tetragonal Ba2Sr2Mg4Si3Ge (space group I4mm) by optB88-vdW (remark: doubtful: it includes the strain energy of another functional's geometry) -> excess enthalpy over a mechanical mixture of P4mm BaSrMg2Si2 and P4mm BaSrMg2Ge2 -1.085 meV/atom
Rh2O3(II)-type Ga2O3, (010)-plane biaxial strain: +0.5% by GGA-PBEsol -> strain energy 0.585 meV/atom, average in-plane stress (tensile positive) 1.969 GPa
tetragonal B3As2Sb (space group I-4m2), at 5 GPa by r²SCAN -> atomic volume 14.6 Å³ per atom
tetragonal Ba4La2AlInO2 (space group I4/mmm) by HSE -> E_form -1.19 eV per atom
tetragonal SrCaSb (space group I4/mmm), at 4 GPa by LDA+SOC -> lowest zone-centre optic mode frequency (negative when imaginary) 67.08 cm^-1
Li2TeF6 (space group P-31m) by TASK (remark: doubtful) -> average electron effective mass 2.12 m0
orthorhombic TeO3 (space group Pnna) by GGA-PBEsol (remark: without LO-TO splitting) -> ω_max(Γ) 799 cm^-1
rhombohedral Au2LiZn4 (space group R-3m) by r2SCAN+SOC -> D(E) averaged from about 0.2 eV below to about 0.2 eV above E_F 0.275 states/eV per atom